{"compound": "YSc6InN8", "space_group": "C2/m", "system": "at 3 GPa", "method": "DFT (PBE)", "a-axis length [angstrom]": 10.22, "length of lattice vector b [angstrom]": 4.581, "unit-cell parameter c [angstrom]": 9.102, "ρ_calc [g/cm³]": 5.095, "mean nearest-neighbour (NN) spacing [angstrom]": 2.239, "minimum distance from Sc to its nearest neighbors [angstrom]": 2.198}
{"compound": "rock-salt lithium chloride", "space_group": "Fm-3m, #225", "system": "+2% biaxial strain in the (110) plane", "experiment": "unstrained LiCl (NaCl structure, Fm-3m): band gap = 9.4 eV", "method": "DFT-LDA", "calculated minimum direct band gap [eV]": 6.308}